DFT results

When Ag2NiGeSe4 (Pmn2_1) is calculated with BLYP, the density of states N(E) averaged over approximately EF ± 0.4 eV is 0.649 states/eV per atom.